Computed values

formula & case & method & remark & result \\
\hline
splitting of In(OH)2(H2O)-OIn(OH)2(H2O) (model cluster for In2O3) at its In–O bond by aqueous HF with two etchant molecules taking part & microsolvated by 3 additional H2O, c(preassociated etchant) = 1 mol/L, entering ligand first adds to the metal center & ωB97M-V/SMD//B3LYP-D4 & this method missed its lab check; the metal has fewer neighbors than in many solids, so may react far more easily than its film; the metal may hold too few waters; ωB97M-V's barriers on metals are below measured ones; forms with a further bridge, which can be much lower, were left out & ΔG‡ component at 25 °C from the electronic energy in vacuum 33.7 kJ/mol; continuum solvation component of the Gibbs free energy barrier at 25 °C 10.3 kJ/mol; zero-point component ΔE_ZPE of the Gibbs activation energy at 25 °C -3.1 kJ/mol; thermal enthalpy contribution to the Gibbs free energy of activation at 25 °C -1.7 kJ/mol; entropic contribution (−TΔS‡) to the Gibbs free energy of activation at 25 °C 3.2 kJ/mol \\
breaking of the Ti-O bond in a cluster model of TiO2, Ti(OH)2F-OTi(OH)3, on reaction with HF2⁻ in the aqueous phase & 3 additional explicit waters, etchant concentration 1 mol/L, via initial coordination of the entering group to the metal & ωB97M-V/SMD//B3LYP-D4 & this method missed its lab check; the metal has fewer neighbors than in many solids, so may react far more easily than its film; the metal may hold too few waters; ωB97M-V's barriers on metals are below measured ones; forms with a further bridge, which can be much lower, were left out & ΔG‡ component at 25 °C from the electronic energy in vacuum 27.4 kJ/mol; continuum solvation component of the Gibbs free energy barrier at 25 °C 17.0 kJ/mol; zero-point component ΔE_ZPE of the Gibbs activation energy at 25 °C 6.0 kJ/mol; thermal enthalpy contribution to the Gibbs free energy of activation at 25 °C -3.8 kJ/mol; entropic contribution (−TΔS‡) to the Gibbs free energy of activation at 25 °C 7.6 kJ/mol \\
the aqueous oxidation of the Si-Ge bond of Si(OH)2-Ge on an edge of a ten-atom cage cut from silicon and capped with H, as on a (100) face, with Si elsewhere (a cluster model of SiGe) by H2O2 & 3 further explicit waters, etchant at 1 mol/L, multistep oxidation & ωB97M-V/SMD//B3LYP-D4 & this method missed its lab check; ωB97M-V's barriers for Ge and SiGe are far above those from measured etch rates & ΔG‡ component at 25 °C from the electronic energy in vacuum -27.4 kJ/mol; continuum solvation component of the Gibbs free energy barrier at 25 °C 53.1 kJ/mol; zero-point component ΔE_ZPE of the Gibbs activation energy at 25 °C 1.0 kJ/mol; thermal enthalpy contribution to the Gibbs free energy of activation at 25 °C 0.3 kJ/mol; entropic contribution (−TΔS‡) to the Gibbs free energy of activation at 25 °C 53.7 kJ/mol \\
reaction in which peracetic acid oxidizes the Ge–Si bond of the SiGe model cluster Ge(GeH3)(SiH3)(OH)–SiH3 in water & multistep oxidation in 1 M etchant with 3 extra explicit solvent waters & ωB97M-V/SMD//B3LYP-D4 & this method missed its lab check; the vibrations don't confirm a saddle; ωB97M-V's barriers for Ge and SiGe are far above those from measured etch rates & ΔG‡ component at 25 °C from the electronic energy in vacuum 7.9 kJ/mol; continuum solvation component of the Gibbs free energy barrier at 25 °C 1.8 kJ/mol; zero-point component ΔE_ZPE of the Gibbs activation energy at 25 °C 5.6 kJ/mol; thermal enthalpy contribution to the Gibbs free energy of activation at 25 °C -2.6 kJ/mol \\
Si–C bond cleavage in the SiC or SiCO cluster model SiF3-CH2Si(OH)3 by HF in aqueous solution & with 3 extra explicit water molecules and 1 M etchant, via an associative route & ωB97M-V/SMD//B3LYP-D4 & this method missed its lab check & ΔG‡ component at 25 °C from the electronic energy in vacuum 159.3 kJ/mol; continuum solvation component of the Gibbs free energy barrier at 25 °C -80.8 kJ/mol; zero-point component ΔE_ZPE of the Gibbs activation energy at 25 °C 1.6 kJ/mol; thermal enthalpy contribution to the Gibbs free energy of activation at 25 °C -0.8 kJ/mol; entropic contribution (−TΔS‡) to the Gibbs free energy of activation at 25 °C 55.1 kJ/mol \\
Zr–N hydrolysis step in wet etching of surface-oxidized zirconium nitride by aqueous acid (H3O⁺ on the Zr(OH)3-NH2 cluster) & hydrolysis in 1 M etchant with 3 extra explicit solvent waters & ωB97M-V/SMD//B3LYP-D4 & this method missed its lab check; the metal has fewer neighbors than in many solids, so may react far more easily than its film; the metal may hold too few waters; ωB97M-V's barriers on metals are below measured ones & ΔG‡ component at 25 °C from the electronic energy in vacuum 60.9 kJ/mol; continuum solvation component of the Gibbs free energy barrier at 25 °C -19.2 kJ/mol; zero-point component ΔE_ZPE of the Gibbs activation energy at 25 °C 3.3 kJ/mol; thermal enthalpy contribution to the Gibbs free energy of activation at 25 °C -2.4 kJ/mol; entropic contribution (−TΔS‡) to the Gibbs free energy of activation at 25 °C 6.4 kJ/mol \\
the aqueous cleavage of the Si-Ge bond of SiH(GeH3)(OH)-GeH3 (a cluster model of SiGe) by NH2O⁻ & 3 further explicit waters, etchant at 1 mol/L, associative path & ωB97M-V/SMD//B3LYP-D4 & this method missed its lab check; ωB97M-V's barriers for Ge and SiGe are far above those from measured etch rates & ΔG‡ component at 25 °C from the electronic energy in vacuum 18.3 kJ/mol; continuum solvation component of the Gibbs free energy barrier at 25 °C 11.2 kJ/mol; zero-point component ΔE_ZPE of the Gibbs activation energy at 25 °C 0.0 kJ/mol; thermal enthalpy contribution to the Gibbs free energy of activation at 25 °C -4.1 kJ/mol; entropic contribution (−TΔS‡) to the Gibbs free energy of activation at 25 °C 11.8 kJ/mol \\
Al-N bond breaking by H3PO4(aq) in AlN modeled as an AlCl2(H2O)-NH2 cluster & 3 additional explicit waters, etchant concentration 1 mol/L, via initial coordination of the entering group to the metal & ωB97M-V/SMD//B3LYP-D4 & this method missed its lab check; the metal has fewer neighbors than in many solids, so may react far more easily than its film; the metal may hold too few waters; ωB97M-V's barriers on metals are below measured ones & ΔG‡ component at 25 °C from the electronic energy in vacuum 56.3 kJ/mol; continuum solvation component of the Gibbs free energy barrier at 25 °C 13.1 kJ/mol; zero-point component ΔE_ZPE of the Gibbs activation energy at 25 °C -5.5 kJ/mol; thermal enthalpy contribution to the Gibbs free energy of activation at 25 °C -0.5 kJ/mol; entropic contribution (−TΔS‡) to the Gibbs free energy of activation at 25 °C 1.2 kJ/mol \\
the aqueous cleavage of the W-O bond of WO2(OH)-OWO2OH (a cluster model of WO3) by H3PO4 & no further explicit waters, etchant at 1 mol/L, a path on which the metal first binds the new group & ωB97M-V/SMD//B3LYP-D4 & this method missed its lab check; rough, as its top isn't a saddle; the metal has fewer neighbors than in many solids, so may react far more easily than its film; the metal may hold too few waters; ωB97M-V's barriers on metals are below measured ones; forms with a further bridge, which can be much lower, were left out & ΔG‡ component at 25 °C from the electronic energy in vacuum 51.1 kJ/mol; continuum solvation component of the Gibbs free energy barrier at 25 °C -16.2 kJ/mol; zero-point component ΔE_ZPE of the Gibbs activation energy at 25 °C -3.1 kJ/mol; thermal enthalpy contribution to the Gibbs free energy of activation at 25 °C -0.4 kJ/mol; entropic contribution (−TΔS‡) to the Gibbs free energy of activation at 25 °C 0.4 kJ/mol \\
the aqueous cleavage of the Si-N bond of SiF3-N(SiH3)2 (a cluster model of silicon nitride) by HF & 6 further explicit waters, etchant at 1 mol/L, associative path & ωB97M-V/SMD//B3LYP-D4 & this method missed its lab check; ωB97M-V's Si-N barriers are far below those from measured etch rates & ΔG‡ component at 25 °C from the electronic energy in vacuum 68.4 kJ/mol; continuum solvation component of the Gibbs free energy barrier at 25 °C -43.7 kJ/mol; zero-point component ΔE_ZPE of the Gibbs activation energy at 25 °C 1.3 kJ/mol; thermal enthalpy contribution to the Gibbs free energy of activation at 25 °C -3.1 kJ/mol; entropic contribution (−TΔS‡) to the Gibbs free energy of activation at 25 °C 8.6 kJ/mol \\
the aqueous oxidation of the Si-H bond of Si(SiH3)3-H (a cluster model of silicon) by HO2⁻ & 2 further explicit waters, etchant at 1 mol/L, multistep oxidation & ωB97M-V/SMD//B3LYP-D4 & this method missed its lab check; probably too high, as this functional overestimates saddles with a long O-O bond & ΔG‡ component at 25 °C from the electronic energy in vacuum -57.7 kJ/mol; continuum solvation component of the Gibbs free energy barrier at 25 °C 101.9 kJ/mol; zero-point component ΔE_ZPE of the Gibbs activation energy at 25 °C 1.7 kJ/mol; thermal enthalpy contribution to the Gibbs free energy of activation at 25 °C -0.3 kJ/mol; entropic contribution (−TΔS‡) to the Gibbs free energy of activation at 25 °C 52.9 kJ/mol \\
Si-Ge bond breaking by HF(aq) in SiGe modeled as a SiH2(GeH3)-GeH3 cluster & with 6 extra explicit water molecules and 1 M etchant, via an associative route & ωB97M-V/SMD//B3LYP-D4 & this method missed its lab check; rough, as its top isn't a saddle; ωB97M-V's barriers for Ge and SiGe are far above those from measured etch rates & ΔG‡ component at 25 °C from the electronic energy in vacuum 65.1 kJ/mol; continuum solvation component of the Gibbs free energy barrier at 25 °C -32.0 kJ/mol; zero-point component ΔE_ZPE of the Gibbs activation energy at 25 °C 4.7 kJ/mol; thermal enthalpy contribution to the Gibbs free energy of activation at 25 °C 2.2 kJ/mol; entropic contribution (−TΔS‡) to the Gibbs free energy of activation at 25 °C 47.2 kJ/mol \\